Computed values

Ir3Ge7-type Mo₃Sb₇, (211) surface plane by DFT-r2SCAN → γ_surf 0.93 J/m^2